Simulation summary

vdW-DF-cx run on monoclinic Au2Cs2SeTe5 in C2 (remark: doubtful: it includes the strain energy of another functional's geometry) finished: energy of mixing from CsAuSe3 and CsAuTe3 in the C2/c structure = 4.458 meV/atom